Within DFT-PBE, GeSi3 (space group P3m1) (+3% biaxial strain in the (0001) plane) is found to have a theoretical smallest direct gap of 0.161 eV.